Sc2PbH2 [I4/mmm]
functional: r²SCAN
magnetic moment: 0.00 μB/atom

PtZnGe [F-43m]
functional: r²SCAN
volume: 17.3 Å³/atom